r2SCAN+rVV10 gives the reaction Si-O-H* + GaMe3 → Si-O-GaMe2* + CH4 (next cycle's ligand exchange; following O-H* + SiCl4 → O-SiCl3* + HCl and then O-SiCl3* + H2O → O-SiCl2(OH)* + HCl and then O-SiCl2(OH)* + H2O → O-SiCl(OH)2* + HCl and then O-SiCl(OH)2* + H2O → O-Si(OH)3* + HCl; the grafted Si is bonded to one O of the surface) on α-cristobalite SiO2(101) slab with 4.9 single Si–OH groups per square nanometer of surface (1.63 nm² cell) a highest occupied level of the slab relative to the vacuum level after the reaction and removal of any gaseous product of -6.90 eV, a slab LUMO energy relative to vacuum after the reaction step (any gaseous product removed) of -1.60 eV and an outward dipole of the supercell after the reaction and removal of any gaseous by-product, minus that of the pre-reaction surface of -0.16 e Å.